{"formula": "MgNaAs", "sg": "P4/nmm, #129", "case": "+1.5% uniaxial strain along [001]", "xc": "GW (G₀W₀@PBE)", "calculated energy band gap [eV]": 1.66}
{"formula": "GaY2BN4", "sg": "Pm", "xc": "HSEsol", "calculated minimum direct energy gap [eV]": 2.900}
{"formula": "wurtzite gallium phosphide", "sg": "P6₃mc, #186", "xc": "GFN1-xTB (tight binding)", "E − EZB [meV per atom]": 6.80}
{"formula": "MgCoO2", "sg": "R-3m", "xc": "PBEsol", "N(E) within ~0.2 eV of EF [states/eV per atom]": 0.693, "Fermi velocity averaged over the Fermi surface [10⁵ m/s]": 1.268, "degree of spin polarisation around EF [%]": -100, "maximum local spin moment [Bohr magnetons]": 2.587}
{"formula": "4H-silicon carbide", "case": "started as P63mc", "xc": "GFN1-xTB (tight binding)", "GH [GPa]": 135.0, "E_VRH [GPa]": 331.8, "C11 [GPa]": 398.6, "C12 [GPa]": 124.5, "C13 [GPa]": 83.30, "observed": "Young's modulus = 480 GPa (4H, single crystal, 298 K, p-type layer, doubly-clamped beams, resonant beam frequency), C11 = 502 GPa (hexagonal (4H, 6H), single crystal, one value given for both 4H and 6H), C12 = 95 GPa (hexagonal (4H, 6H), single crystal, one value given for both 4H and 6H), C13 = 56 GPa (hexagonal (4H, 6H), single crystal, one value given for both 4H and 6H); SiC (phase not stated): shear modulus = 179 GPa (ceramic, 293 K, sintered)"}
{"formula": "PtCu₂", "sg": "R32, #155", "xc": "WC", "calculated energy band gap [eV]": 0.00}
{"formula": "NiRu₃", "sg": "P6̄m2, #187", "xc": "WC", "N(E) within ~0.2 eV of EF [states/eV per atom]": 0.978, "Fermi velocity averaged over the Fermi surface [10⁵ m/s]": 4.175}
{"formula": "CdMnC₂O₆", "sg": "R3̄, #148", "xc": "PBEsol", "ΔEf [eV/atom]": -1.43}
{"formula": "NiCoGeSi", "sg": "Pm, #6", "xc": "PET-OMat-S (machine-learned potential)", "GH [GPa]": 61.43, "E_VRH [GPa]": 163.3}
{"formula": "Heusler Co₂FeGe", "sg": "Fm3̄m, #225", "xc": "SCAN", "Fermi velocity averaged over the Fermi surface [10⁵ m/s]": 9.333, "maximum local spin moment [Bohr magnetons]": 3.082}
{"formula": "AlSc₃O₆", "sg": "R3, #146", "xc": "LDA", "atomic volume [Å³/atom]": 10.4}
{"formula": "cubic SrTiO3", "sg": "Pm-3m", "xc": "PBE", "calculated energy band gap [eV]": 1.80, "observed": "band gap = 3.2 eV (298 K)"}
{"formula": "Cu", "sg": "Fd-3m", "xc": "PBEsol", "remark": "doubtful: it includes the strain energy of another functional's geometry", "structural energy difference ΔE relative to the hcp phase [meV per atom]": 174.0}
{"formula": "NbVAg₂O₆", "sg": "Fm3̄m, #225", "xc": "rSCAN", "directionally averaged hole effective mass (harmonic mean) [m₀]": 1.650}
{"formula": "ordered ZrS₁.₂₅Se₀.₇₅", "sg": "Cm, #8", "xc": "PBEsol", "ρ [g/cc]": 4.468, "average nearest-neighbor distance [Å]": 2.580, "cell parameter a [Å]": 12.65, "b [Å]": 7.460, "unit-cell parameter c [Å]": 7.308, "angle between the a and c axes of the conventional cell [°]": 124.8}
{"formula": "RuGe", "sg": "Pm-3m", "case": "on the lattice of RuSi", "xc": "PBEsol", "average nearest-neighbor distance [Å]": 2.521, "mean bond length between the Ge site and its 8 nearest neighbours [Å]": 2.521}
{"formula": "Mg2PtPb", "sg": "P63/mmc", "case": "at 1 GPa", "xc": "EAM (force field)", "atomic volume [Å³/atom]": 22.7}
{"formula": "ordered Hf₀.₆Zr₀.₄C", "sg": "C2/m, #12", "case": "+0.8% uniaxial strain along [001]", "xc": "PET-OMat-S (machine-learned potential)", "atomic volume [Å³/atom]": 12.8}
{"formula": "PbSnGe₂", "sg": "R3m, #160", "case": "+1% uniaxial strain along [0001]", "xc": "RPBE", "N(E) within ~0.2 eV of EF [states/eV per atom]": 0.148, "E(ε) − E(0) [meV per atom]": 0.671, "uniaxial stress σ (positive in tension) [GPa]": 0.620}
{"formula": "Pt₂GeNi", "sg": "Pmn2₁, #31", "case": "on the lattice of Pt2GeSi", "xc": "LDA", "N(E) within ~0.2 eV of EF [states/eV per atom]": 0.835}
{"formula": "ordered W₀.₇₅Mo₀.₂₅Te₂", "sg": "Pm, #6", "case": "at 1 GPa", "xc": "PBE+D3(BJ)", "cell parameter a [Å]": 6.267, "b [Å]": 3.478, "unit-cell parameter c [Å]": 13.27, "ρ [g/cc]": 9.577, "average nearest-neighbor distance [Å]": 2.736, "minimum first-shell distance around Te [Å]": 2.699}
{"formula": "ordered BaZr₀.₅Ti₀.₅O₃", "sg": "P4/mmm, #123", "case": "-2% biaxial strain in the (110) plane", "xc": "PET-OMat-S+D3(BJ) (machine-learned potential)", "atomic volume [Å³/atom]": 13.6}
{"formula": "ordered Ga₀.₅Al₀.₅P", "sg": "P4̄m2, #115", "case": "-1.6% biaxial strain in the (100) plane", "xc": "LDA", "directionally averaged hole effective mass (harmonic mean) [m₀]": 0.269}
{"formula": "TaNb₂TiC₄", "sg": "P2/m, #10", "case": "+3.6% uniaxial strain along [010]", "xc": "r2SCAN", "atomic volume [Å³/atom]": 11.2}